With r²SCAN, we obtain for Ti5SiSb3 (P63/mcm) a mean Bader charge (Ti) of 1.11 e, a mean Bader charge (Si) of -1.25 e and a mean Bader charge (Sb) of -1.44 e.
Calculations on LiAc$_4$CuO$_8$ (Cmmm) with r²SCAN yield an electrons per atom (filled shells, Cu 3d) of 9.1, a band centre from the valence band top (filled shells, Cu 3d) of -3.40 eV, an electrons per atom (filled shells, Ac 6d) of 1.1, a band centre from the valence band top (filled shells, Ac 6d) of -1.90 eV, an electrons per atom (filled shells, Ac 5f) of 0.4 and a band centre from the valence band top (filled shells, Ac 5f) of -1.34 eV.
With r2SCAN+U, we obtain for LaCe(AsO4)2 (I-4m2) an electron mass (in the ab plane) of 41 m_e and an electron mass (along c) of 12 m_e.
With r2SCAN+rVV10, we obtain for IOCl (P21/c) an electron mass (at 7° from a) of 0.68 m_e, an electron mass (along b) of 0.99 m_e and an electron mass (at 7° from the normal to the ab plane) of 2.3 m_e.